GaPdAg₃O₄ (C2/m, #12) by r²SCAN => mass per unit volume 7.89 g/cm³, E_compound − E_competing phases 29 meV per atom, E_coh per atom 3.79 eV atom⁻¹, electronic density of states at the Fermi level N(E_F) 0.10 per eV per atom
Mg2NiP2 (C2/m) by r²SCAN+rVV10 => mass per unit volume 3.68 g/cm³, E_compound − E_competing phases 160 meV per atom, E_coh per atom 3.68 eV atom⁻¹, electronic density of states at the Fermi level N(E_F) 0.36 per eV per atom
Mg₂La₂Te₅ (P-4m2, #115) by r²SCAN+rVV10 => mass per unit volume 5.13 g/cm³, E_compound − E_competing phases 34 meV per atom, E_coh per atom 4.20 eV atom⁻¹
ZrSeS (P2₁/m, #11) by r²SCAN+rVV10 => mass per unit volume 4.59 g/cm³, E_compound − E_competing phases 2 meV per atom, E_coh per atom 5.60 eV atom⁻¹
Sr2Be2Si15 (R3) by r²SCAN => mass per unit volume 2.56 g/cm³, E_coh per atom 4.32 eV atom⁻¹
FeCuBaO₃ (I4mm, #107) by r²SCAN+U => mass per unit volume 6.24 g/cm³, E_compound − E_competing phases 189 meV per atom
Sn₃Co₃As₄ (Im-3m, #229) by r²SCAN+rVV10 => mass per unit volume 8.10 g/cm³, E_compound − E_competing phases 252 meV per atom, E_coh per atom 3.69 eV atom⁻¹, electronic density of states at the Fermi level N(E_F) 0.55 per eV per atom
Sn₃Zn₁₁Ge₄Sb₂Te₁₀ (I-4m2, #119) by r²SCAN+rVV10 => mass per unit volume 5.66 g/cm³, E_compound − E_competing phases 18 meV per atom, E_coh per atom 2.86 eV atom⁻¹
FePdPt9Cr2Te20 (P3m1) by r²SCAN => mass per unit volume 9.02 g/cm³, E_compound − E_competing phases 61 meV per atom, E_coh per atom 3.77 eV atom⁻¹, electronic density of states at the Fermi level N(E_F) 0.37 per eV per atom
TiHfLa₃LiO₉ (P-1, #2) by r²SCAN => mass per unit volume 6.87 g/cm³, E_compound − E_competing phases 11 meV per atom, E_coh per atom 6.90 eV atom⁻¹
Nb₃TiSe₆ (P6₃22, #182) by r²SCAN+rVV10 => mass per unit volume 6.49 g/cm³, E_compound − E_competing phases -21 meV per atom, E_coh per atom 5.30 eV atom⁻¹, electronic density of states at the Fermi level N(E_F) 0.04 per eV per atom
Sn₂Ge₂Sb₅ (P-3m1, #164) by r²SCAN+rVV10 => mass per unit volume 6.77 g/cm³, E_compound − E_competing phases 79 meV per atom, E_coh per atom 3.15 eV atom⁻¹, electronic density of states at the Fermi level N(E_F) 0.30 per eV per atom